We ran r2SCAN+U on CaCo4O5 [R-3m, no. 166] and found that its density is 5.67 g/cm³. When SrMg2NiAs2 [P2/c] (no spin) is calculated with r²SCAN, the density is 4.61 g/cm³, the cohesive energy is 3.27 eV/atom and the states at Fermi level is 0.129 per eV per atom. When Lu4NbTl3 [I4/mcm, no. 140] is calculated with r²SCAN, the density is 11.97 g/cm³, the energy above competing phases is 79 meV/atom, the cohesive energy is 3.99 eV/atom and the states at Fermi level is 0.65 per eV per atom. We ran r²SCAN on SrPtAl2As [I4mm, no. 107] and found that its density is 6.66 g/cm³, its energy above competing phases is 161 meV/atom, its cohesive energy is 4.49 eV/atom and its states at Fermi level is 0.28 per eV per atom. When MnNiSb [R-3m] is calculated with r²SCAN, the density is 7.63 g/cm³, the energy above competing phases is 82 meV/atom, the cohesive energy is 3.77 eV/atom and the states at Fermi level is 0.32 per eV per atom. In experiments on MnNiSb (C1_b half-Heusler, F-43m), the density is 7530 kg/m³, or 7.53 g/cm³. When Pb3B4O6F6 [P1] is calculated with GGA-PBEsol, the density is 6.24 g/cm³. When TbMgIn [P-62m, no. 189] is calculated with GGA-PBE, the density is 6.39 g/cm³, the energy above competing phases is -84 meV/atom and the states at Fermi level is 0.16 per eV per atom. We ran rev-vdW-DF2 on NaNbS2 [P63/mmc] and found that its density is 4.21 g/cm³ and its energy above competing phases is -70 meV/atom. When copper thiochromite (CuCr2S4) [Cmmm, no. 65] is calculated with GGA-PBE, the density is 4.24 g/cm³, the energy above competing phases is 301 meV/atom, the cohesive energy is 3.77 eV/atom and the states at Fermi level is 0.43 per eV per atom. We ran r²SCAN on Na2Pt3Tl2 [P6/mmm, no. 191] and found that its density is 13.02 g/cm³, its energy above competing phases is 120 meV/atom, its cohesive energy is 3.53 eV/atom and its states at Fermi level is 0.32 per eV per atom. When MnRu2Te [Fm-3m, no. 225] is calculated with GGA-PBE, the density is 10.32 g/cm³, the energy above competing phases is 273 meV/atom, the cohesive energy is 4.81 eV/atom and the states at Fermi level is 0.49 per eV per atom. When Ca3Ga2Sn2 [Immm] is calculated with r²SCAN, the density is 4.32 g/cm³, the energy above competing phases is 10 meV/atom, the cohesive energy is 3.31 eV/atom and the states at Fermi level is 0.25 per eV per atom. When Zr5Pb3Sn [P63/mcm] is calculated with r²SCAN, the density is 9.57 g/cm³, the energy above competing phases is -6 meV/atom, the cohesive energy is 4.92 eV/atom and the states at Fermi level is 0.50 per eV per atom. When MgNb2Ni3Sn3 [I-4m2, no. 119] is calculated with r²SCAN, the density is 7.62 g/cm³, the cohesive energy is 4.59 eV/atom and the states at Fermi level is 0.062 per eV per atom. We ran r²SCAN on BaFeSi [P63/mmc] and found that its density is 4.64 g/cm³, its energy above competing phases is 263 meV/atom and its cohesive energy is 3.89 eV/atom. We ran r2SCAN+rVV10 on CaNi2P2 [I4/mmm, no. 139] and found that its density is 5.22 g/cm³, its energy above competing phases is -46 meV/atom, its cohesive energy is 4.77 eV/atom and its states at Fermi level is 0.40 per eV per atom. We ran r2SCAN+D4 on thionyl chloride (SOCl2) [P-1, no. 2] and found that its density is 1.97 g/cm³ and its energy above competing phases is 11 meV/atom. When Cs3Au3Sb2 [R-3m, no. 166] is calculated with r²SCAN, the density is 6.80 g/cm³ and the cohesive energy is 2.76 eV/atom. We ran r²SCAN on ferroelectric cesium dihydrogen arsenate and found that its density is 3.55 g/cm³, its energy above competing phases is -29 meV/atom and its cohesive energy is 3.92 eV/atom. Experimentally, CsH2AsO4 (I-42d) has a density of 3.53 g/cm³ (single crystal). We ran r2SCAN+rVV10 on Tl2Hg3Ge2Te8 [C2, no. 5] and found that its density is 7.08 g/cm³, its energy above competing phases is 33 meV/atom and its cohesive energy is 2.49 eV/atom. We ran r²SCAN on CsMn2Sb2 [Pmmn, no. 59] and found that its density is 5.01 g/cm³, its energy above competing phases is -3 meV/atom, its cohesive energy is 2.86 eV/atom and its states at Fermi level is 0.20 per eV per atom. We ran r²SCAN on Ni3V2S6 [R-3] and found that its density is 4.61 g/cm³ and its cohesive energy is 4.53 eV/atom. When Na3Fe5O9 [C2/c, no. 15] is calculated with r2SCAN+U, the density is 3.81 g/cm³ and the energy above competing phases is 10 meV/atom. When Mg3NiO4 [Pm-3m, no. 221] is calculated with r2SCAN+rVV10, the density is 4.45 g/cm³, the energy above competing phases is -10 meV/atom and the cohesive energy is 5.31 eV/atom.